Calculated properties

a-HfO2 with a surface OH coverage of 6.7 per nm², reaction Hf(NMe2)4 → HfC8H24N4(H)* (in which the surface's O-H bond parts, with what it took from the surface in brackets; Hf(NMe2)4 = tetrakis(dimethylamido)hafnium) at a full inhibitor layer of butyltrihydroxysilane (bound by Si(nBu)(OH)3 + OH* → SiC4H11O3* + H2O; 4.2 per nm²), less one molecule per cell,, 1.19 nm² cell, gas at 10 Pa | transition-state theory on ωB97M-V//r2SCAN+rVV10 (remark: not checked against measurements; from a constrained structure, not a true saddle; one patch of a glass that a learned potential made; the product can fall back, so it assumes a further step that takes 1 s; the reference layer relaxed to a lower form; with estimated vibrations) | log10(net TOF / s⁻¹) at 150 °C, without competing reactions: -1.3 | log10(net TOF / s⁻¹) at 250 °C, without competing reactions: -5.0 | log10(net TOF / s⁻¹) at 350 °C, without competing reactions: -7.5
a-SiO2 with a surface OH coverage of 4.1 per nm², reaction O-H* + Ru(acac)2(CO)2 → O-Ru(acac)(CO)2* + Hacac (Ru(acac)2(CO)2 = bis(acetylacetonato)dicarbonylruthenium) at a full inhibitor layer of bis(dimethylamino)dimethylsilane (bound by SiMe2(NMe2)2 + H* → SiC4H12N* + C2H7N; 2.1 per nm²), 1.45 nm² cell, gas at 10 Pa | transition-state theory on ωB97M-V//r2SCAN+rVV10 (remark: not checked against measurements; from a constrained structure, not a true saddle; one patch of a glass that a learned potential made; the slab has a lower form; the top may be a constrained point on the way into the layer; with estimated vibrations) | Arrhenius activation energy for reaction from the adsorbed state (250 °C): 1.57 eV | log10 of the rate constant from the adsorbed state in s⁻¹ at 250 °C: -4.4 | base-10 logarithm of the reverse rate coefficient in s⁻¹ at 250 °C: 7.0 | log10 γ (γ = reaction probability per collision) at 250 °C: -16.1
bare Cu(111), reaction [C4H9S]* + Co(CO)3(NO) → [C4H9S]Co(CO)2(NO)* + CO at a full inhibitor layer of butanethiol (bound by BuSH → C4H9S* + ½ H2; 6.1 per nm²), less one molecule per cell,, 1.48 nm² cell | r2SCAN+rVV10 | Bader charge of the reacting S atom at the transition state: -0.46 e | Bader charge of the reacting Co atom at the transition state: 0.70 e | Bader charge of the reacting C atom at the transition state: 0.89 e
bare TiN(100), RuO4 adsorbed on a full inhibitor layer of hexanethiol (bound by HexSH → C6H13S* + ½ H2; 5.6 per nm²), 1.78 nm² cell, gas at 10 Pa | transition-state theory on r2SCAN+rVV10 (remark: not checked against measurements; with estimated vibrations) | log10 θeq of the intact molecule at 250 °C, neglecting reactions: -6.8
W (110), bare, reaction MoCl5 → MoCl4* + Cl* at a full inhibitor layer of octylphosphonic acid (bound by OctPO3H2 → PC8H18O3* + ½ H2; 5.4 per nm²), 1.48 nm² cell, gas at 10 Pa | transition-state theory on rev-vdW-DF2//r2SCAN+rVV10 (remark: not checked against measurements; an inhibitor lifts off the surface, over an unknown barrier; each molecule is taken to wait as the bound ion; from a constrained structure, not a true saddle; includes a rearrangement of the surface; the inhibitors move aside, over an unknown barrier; the top may be a constrained point on the way into the layer; with estimated vibrations) | base-10 logarithm of the reverse rate coefficient in s⁻¹ at 400 °C: -3.5 | log10 γ (γ = reaction probability per collision) at 400 °C: -10.6
OH/NH-covered β-Si3N4(0001), with 6.0 OH nm⁻² and 6.0 NH nm⁻², reaction O-H* + Ru(EtCp)(dmpd) → O-Ru(dmpd)* + EtCpH (Ru(EtCp)(dmpd) = (2,4-dimethylpentadienyl)(ethylcyclopentadienyl)ruthenium), 1.50 nm² cell, gas at 10 Pa | transition-state theory on ωB97M-V//r2SCAN+rVV10 (remark: r2SCAN+rVV10 missed its lab check on sticking probabilities; the slab has a lower form) | log10(net TOF / s⁻¹) at 150 °C, without competing reactions: -14.6 | log10(net TOF / s⁻¹) at 250 °C, without competing reactions: -11.1 | log10(net TOF / s⁻¹) at 350 °C, without competing reactions: -9.3 | log10(net TOF / s⁻¹) at 450 °C, without competing reactions: -8.1
a-Al2O3 with a surface OH coverage of 7.2 per nm², reaction C5H7O2* + H2O → Hacac + OH* at a full inhibitor layer of acetylacetone (enol) (bound by Hacac + OH* → C5H7O2* + H2O; 3.6 per nm²), 1.11 nm² cell | optB88-vdW//r2SCAN+rVV10 (remark: r2SCAN+rVV10 missed its lab check on layers' densities and losses; one patch of a glass that a learned potential made; the slab has a lower form) | reaction energy between isolated reactants and isolated products: 0.41 eV
Ru (0001), bare, reaction Si(OH)(OtBu)3 → C12H27O4Si* + H* (by O-H scission; Si(OH)(OtBu)3 = tris(tert-butoxy)(hydroxy)silane) at a full inhibitor layer of aniline (bound by aniline → C6H6N* + ½ H2; 1.9 per nm²), 1.57 nm² cell | r2SCAN+rVV10 (remark: not checked against measurements) | ΔETS (vs. separated reactants): -0.71 eV | Ea from the adsorbed state: 0.86 eV | shift of the transition-state energy by the inhibitor, inhibited less uninhibited surface, each at its best site: 0.61 eV | E(adsorbed products) − E(separated reactants): -1.67 eV
Si0.5Ge0.5(100)-(2×1) with the dangling bond of each dimer atom saturated by one H, reaction Si-H* + MoF6 → Si-MoF5* + HF, 1.22 nm² cell | rev-vdW-DF2//r2SCAN+rVV10 (remark: r2SCAN+rVV10 missed its lab check on barriers; a higher saddle may lie on the way; a structure isn't fully relaxed; one random arrangement of the alloy) | ΔETS (vs. separated reactants): 0.69 eV
fully OH-covered 4H-SiC(0001) with one OH on each top Si site, reaction O-H* + RuCp2 → O-Ru(C5H5)* + CpH (RuCp2 = bis(cyclopentadienyl)ruthenium), 0.98 nm² cell, gas at 10 Pa | transition-state theory on HSE06-D3(BJ)//r2SCAN+rVV10 (remark: r2SCAN+rVV10 missed its lab check on sticking probabilities; a lower path may exist; on the hexagonally stacked one of this polytype's two terraces) | log10(net TOF / s⁻¹) at 150 °C, without competing reactions: -30.0 | log10(net TOF / s⁻¹) at 250 °C, without competing reactions: -24.3 | log10(net TOF / s⁻¹) at 350 °C, without competing reactions: -20.3 | log10(net TOF / s⁻¹) at 450 °C, without competing reactions: -17.5
amorphous MoO3 with 4.1 OH per nm² (a model of molybdenum's native oxide), carrying the product of O-H* + Ru(C6H6)(chd) → O-Ru(C6H6)(chd·H)*, reaction Ru(C6H6)(chd·H)* + H2 → Ru(chd·H)(H2)* + C6H6, 1.46 nm² cell | HSE06-D3(BJ)//r2SCAN+rVV10 (remark: not checked against measurements; a lower path may exist; from a constrained structure, not a true saddle; its electronic state is in doubt; one patch of a glass that a learned potential made; the precursor's own reaction is doubtful) | Ea from the adsorbed state: 1.64 eV | ΔETS (vs. separated reactants): 1.47 eV
OH- and H-passivated Si(100)-(2×1) with one of each on every dimer and the OH groups lined up on a single side of the row, reaction O-H* + MoCl5 → O-MoCl4* + HCl at a full inhibitor layer of (dimethylamino)trimethylsilane (bound by SiMe3(NMe2) + H* → SiC3H9* + C2H7N; 3.4 per nm²), less one molecule per cell,, 1.18 nm² cell, gas at 10 Pa | transition-state theory on r2SCAN+rVV10 (remark: not checked against measurements; with estimated vibrations) | activation energy from the local Arrhenius slope for gaseous product desorption at 400 °C: 0.17 eV | log10 of the prefactor of desorption of the gaseous product in s⁻¹ at 400 °C: 14.4 | log10 k_des (k_des in s⁻¹) for the gaseous product at 400 °C: 13.1